r2SCAN predicts that Mn at the symmetric [1-210] tilt grain boundary with (20-21) boundary plane in hcp Ru (most stable site, one solute atom per 0.72 nm²) has a shortest Mn–Ru interatomic distance involving the solute of 2.70 Å, an atoms-in-molecules (AIM) charge of the Mn solute atom of 0.75 e, a magnetic moment of the Mn solute (Hirshfeld) of 3.59 μB and a Mn solute Voronoi volume of 14.9 Å³.